Task: estimate the r²SCAN result for K2NiF4-type distrontium ruthenate.
Answer: lattice parameter along the a axis 3.851 Å and lattice parameter c 12.80 Å
Measurements on it find a = 3.873, c = 12.745 Å (K2NiF4 type).

Q: What does r²SCAN give for chalcopyrite copper indium diselenide?
A: The lattice parameter along the a axis is 5.803 Å and the lattice parameter c is 11.67 Å.
In experiments on CuInSe2 (I-42d), a = 5.79, c = 11.62 Å (chalcopyrite).

Task: estimate the HSE06 result for Ba substituting for Rb (7-fold site) in Rb2LiAsO4 [P21] (1 in 8).
Answer: lattice parameter along the a axis 5.823 Å, lattice parameter b 7.806 Å, lattice parameter c 6.570 Å, mean dopant-site bond length (CN = 7) 2.844 Å and change in average atomic volume -1.244 %

Q: What does r²SCAN give for tetragonal Ti2W2CN [I-4m2, no. 119]?
A: The lattice parameter along the a axis is 4.226 Å, the lattice parameter c is 8.347 Å, the volumetric mass density is 10.90 g/cm3, the avg. NN distance rNN is 2.067 Å and the minimum nearest-neighbour distance is 2.021 Å.

Task: estimate the PBEsol result for Mn3Fe2Ge3 [P63/mcm].
Answer: lattice parameter along the a axis 6.999 Å and lattice parameter c 4.783 Å

Q: What does PBEsol give for gallium at the silicon position in monoclinic KEuSiS4 [P21/m, no. 11] (1 in 4)?
A: The lattice parameter along the a axis is 6.810 Å, the lattice parameter b is 5.809 Å, the lattice parameter c is 8.969 Å, the mean dopant-site bond length (CN = 4) is 2.254 Å and the change in average atomic volume is 1.259 %.

Q: What does PBEsol give for cubic InCr4CoSe8 [F-43m, no. 216]?
A: The lattice parameter along the a axis is 10.44 Å.

Q: What does r²SCAN give for cadmium at the indium position (site 1 of 3) in tetragonal IrIn6 [P4/mmm, no. 123] (1 in 24)?
A: The lattice parameter along the a axis is 4.579 Å, the lattice parameter c is 8.001 Å, the mean dopant-site bond length (CN = 12) is 3.289 Å and the change in average atomic volume is -0.524 %.

Q: What does r²SCAN give for silver at the palladium position in tetragonal La2Pd2In [P4/mbm, no. 127] (1 in 12)?
A: The lattice parameter along the a axis is 7.963 Å, the lattice parameter c is 3.952 Å, the mean dopant-site bond length (CN = 9) is 3.122 Å and the change in average atomic volume is 0.796 %.

Task: estimate the HSE06 result for orthorhombic SrNi2ZnF8 [Cmmm, no. 65].
Answer: lattice parameter along the a axis 6.828 Å, lattice parameter b 7.084 Å and lattice parameter c 6.566 Å

Task: estimate the r²SCAN result for aluminum at the tin position in rhombohedral PbSnSSe [R-3m, no. 166] (1 in 8).
Answer: lattice parameter along the a axis 4.237 Å, lattice parameter c 41.21 Å, mean dopant-site bond length (CN = 6) 2.658 Å and change in average atomic volume -1.036 %

Q: What does HSE06 give for monoclinic Cs4RhO4 [C2/m, no. 12]?
A: The lattice parameter along the a axis is 10.49 Å, the lattice parameter b is 6.721 Å, the lattice parameter c is 6.812 Å, the volumetric mass density is 5.137 g/cm3, the avg. NN distance rNN is 2.372 Å and the interaxial angle β in the conventional cell is 109.8 deg.

Task: estimate the r2SCAN+D3(BJ) result for I substituting for S (site 2 of 4) in SnSSe [Pm] (12.5% I).
Answer: lattice parameter along the a axis 6.532 Å, lattice parameter b 3.779 Å, lattice parameter c 12.50 Å, mean dopant-site bond length (CN = 3) 3.030 Å and change in average atomic volume 4.308 %

Q: What does rVV10 give for fluorine at the sulfur position in 1T-vanadium disulfide [P-3m1, no. 164] (12.5% F)?
A: The lattice parameter along the a axis is 3.237 Å, the lattice parameter c is 5.796 Å, the mean dopant-site bond length (CN = 3) is 2.193 Å and the change in average atomic volume is -0.853 %.

Q: What does r²SCAN give for a substitutional copper impurity (site 2 of 2) in 4H-germanium [P63/mmc, no. 194] (1 in 32)?
A: The lattice parameter along the a axis is 3.984 Å, the lattice parameter c is 13.18 Å, the mean dopant-site bond length (CN = 4) is 2.339 Å and the change in average atomic volume is -0.659 %.

Task: estimate the r²SCAN result for germanium at the tungsten position in hP12-tungsten diboride [P63/mmc, no. 194] (1 in 16).
Answer: lattice parameter along the a axis 3.007 Å, lattice parameter c 14.08 Å, mean dopant-site bond length (CN = 10) 2.448 Å and change in average atomic volume 0.637 %

Task: estimate the r²SCAN result for phosphorus at the sulfur position in monoclinic Mg2Zn2STe3 [Pm, no. 6] (1 in 4).
Answer: lattice parameter along the a axis 7.082 Å, lattice parameter b 4.256 Å, lattice parameter c 7.553 Å, mean dopant-site bond length (CN = 4) 2.390 Å and change in average atomic volume 0.096 %

Q: What does PBEsol give for monoclinic RbEuS2O8 [C2/c, no. 15]?
A: The lattice parameter along the a axis is 13.55 Å, the lattice parameter b is 5.398 Å and the lattice parameter c is 9.516 Å.

Task: estimate the r2SCAN+rVV10 result for sulfur at the chlorine position (site 4 of 4) in triclinic W2NCl8 [P-1, no. 2] (1 in 24).
Answer: lattice parameter along the a axis 6.239 Å, lattice parameter b 6.288 Å, lattice parameter c 6.943 Å, mean dopant–nearest-neighbour distance 2.136 Å and change in average atomic volume 0.112 %

Q: What does r²SCAN give for arsenic at the germanium position (site 2 of 2) in trigonal Pd2Ge [P31m, no. 157] (1 in 9)?
A: The lattice parameter along the a axis is 6.670 Å, the lattice parameter c is 3.524 Å, the mean dopant-site bond length (CN = 9) is 2.652 Å and the change in average atomic volume is 0.342 %.

Task: estimate the r²SCAN result for tetragonal TiNbMnRu [P4mm, no. 99].
Answer: lattice parameter along the a axis 3.062 Å and lattice parameter c 6.127 Å

Task: estimate the PBEsol result for chromium gallium carbide MAX phase [P63/mmc, no. 194].
Answer: lattice parameter along the a axis 2.832 Å and lattice parameter c 12.38 Å
As measured, Cr2GaC (P63/mmc) has a = 2.88, c = 12.61 Å (MAX phase).

Task: estimate the r²SCAN result for tetragonal TaPt8 [I4/mmm, no. 139].
Answer: lattice parameter along the a axis 8.404 Å, lattice parameter c 3.929 Å, volumetric mass density 20.85 g/cm3, avg. NN distance rNN 2.748 Å and minimum nearest-neighbour distance 2.725 Å

Q: What does r²SCAN give for Cd substituting for Zn in ZnIn3AsTe4 [P1] (1 in 4)?
A: The lattice parameter along the a axis is 6.222 Å, the lattice parameter b is 7.604 Å, the lattice parameter c is 7.618 Å, the mean dopant-site bond length (CN = 4) is 2.787 Å and the change in average atomic volume is 1.056 %.